Computed values

crystal	space group	case	functional	result
PdPbF₆	R3̄	oxygen dopant on a fluorine site, substituted fraction x = 1/24	HSE06	substitutional energy 3.00 eV
Ba₃PdPt₂Mn₃Ga₃	Cm	-	PBEsol	volume 23.6 Å³/atom
Mg₄IrRhSn₂	P6̄m2	neutral rhodium on the iridium site, 32-atom simulation cell	PBEsol	density of states within about 0.4 eV of the Fermi energy 0.389 states/eV per atom
HfNi₂Si₂	I4/mmm	-	PBEsol	density of states within about 0.4 eV of the Fermi energy 0.557 states/eV per atom
Mg₂Zn₆Se₃STe₄	Fmm2	-	PBEsol	energy relative to the composition-weighted average of MgZn₃Se₂Te₂ and MgZn₃S₂Te₂ in their Pmm2 forms 4.770 meV per atom
Ca₂RuIrSn₄	Amm2	silver dopant on an iridium site, substituted fraction x = 1/4	r2SCAN	density of states within about 0.4 eV of the Fermi energy 0.427 states/eV per atom
PdNi2Zn3	-	(110) film, about 8 Å thick, with Pt for the outermost Ni	BEEF-vdW	vacuum work function 4.83 eV
Ti₆Sn₂O(0001) slab	P3̄m1	d_slab = 9.4 Å	r2SCAN	average nearest-neighbour interatomic distance 2.268 Å; slab thickness between the outermost nuclei 7.709 Å; min. internuclear distance 2.075 Å
Al₂VO₅(010) slab	Cmcm	d_slab = 9.3 Å	PBEsol	vacuum work function 4.64 eV
Ca₂AgAl₇	P4mm	-	r2SCAN	density of states within about 0.4 eV of the Fermi energy 0.231 states/eV per atom
Mg6ZrS8	I4/mmm	Sb substituting for S (6-fold site), 1 in 16	PBEsol	substitutional energy 4.26 eV
BaRhCu2	R3m	Cs substituting for Ba, 1 in 8	HSE06	density of states within about 0.4 eV of the Fermi energy 0.382 states/eV per atom